Task: estimate the r2SCAN meta-GGA result for delafossite YCuO2 (R-3m).
Answer: mean atomic volume 15.3 Å³ per atom

Q: What does r2SCAN meta-GGA give for Ba4LaO5 (barium lanthanum oxide) (I4)?
A: The mean atomic volume is 20.3 Å³ per atom.